Calculated properties

[MS2] Ga2AlBAs4 in Pm, no. 6: hole mass (harmonic mean over directions) = 0.174 m_e
[LAK] CoPd in P-6m2, no. 187, in the CoAg lattice: magnetic moment = 1.11 μB per atom; vs measured: unstrained CoPd (phase not stated): saturation moment per atom 1.16 μB